Simulation summary

Q: What does HSE06-D3(BJ)//r2SCAN+rVV10 give for the etch step (*Si)2GeF2 → the surface without it + GeF2(g) (GeF2 leaving; once the site has reacted with 1 F2) on (100)-(2×1) Si0.5Ge0.5 with one F on each dimer atom (at a site where one Ge atom starts bonded to F at 1.72, F at 1.77, Si at 2.39, Si at 2.40 Å, 1.22 nm² cell) (remark: r2SCAN+rVV10 missed its lab check on barriers; one random arrangement of the alloy)?
A: The barrier height is 2.10 eV, the reverse barrier height referenced to an intermediate is 1.66 eV and the largest cumulative energy rise from any state to a later one on the reaction and desorption pathway is 2.53 eV.

Q: What does ωB97M-V//r2SCAN+rVV10 give for the reaction O-H* + Ru(C6H6)(chd) → O-Ru(chd)(C6H6·H)* (Ru(C6H6)(chd) = (benzene)(1,3-cyclohexadiene)ruthenium) on amorphous HfO2 with 6.7 OH per nm² (1.19 nm² cell) (remark: r2SCAN+rVV10 missed its lab check on barriers; a lower path may exist; one patch of a glass that a learned potential made)?
A: The barrier height measured from the adsorbed state is 2.48 eV and the apparent activation energy relative to the separated reactants is 1.09 eV.